Simulation summary

Task: estimate the HISS result for Zn3GeS4 [Pmm2].
Answer: mean atomic volume 21.5 Å³/atom